First-principles data

| Formula | Case | Method | Remark | Δφbn (positive if EWF rises) [eV] |
|---|---|---|---|---|
| interstitial N in a stack of orthorhombic Hf0.5Zr0.5O2 between TiN(111) electrodes with 5.6 more O per nm² | 1.4 Å from the electrode's outer plane at interface 2, 6.3×10¹³ per cm² | LAK | one site in one model; the defect moves or rebonds away from this site; the oxide holds a little charge at the Fermi level; only its sign was checked against measurements | 0.32 |
| interstitial N in a TiN(001)/m-HfO₂(010)/TiN(001) stack | interface #1, 2.1 Å from the electrode's outermost atomic layer, 9.4×10¹³/cm² | DFT (r2SCAN) | one site in one model; the defect moves or rebonds away from this site; includes a wider rearrangement of the stack; only its sign was checked against measurements | 0.52 |
| Al on Hf's site in a stack of monoclinic HfO₂(010) between Mo(110) electrodes | d = 2.9 Å from the electrode's outermost plane, interface 1, 1 Mo + 5 O coordination, 9.4×10¹³ cm^-2 | LAK | one site in one model; includes another atom's leaving its site; only its sign was checked against measurements | -0.04 |
| an O vacancy in a stack of monoclinic HfO2(001) between TaN(001) electrodes | 4.4 Å from the electrode's outer plane at interface 1, in the monoclinic HfO2, at a site bonded to 3 Hf, 7.5×10¹³ per cm² | LAK | one site in one model; only its sign was checked against measurements | -0.01 |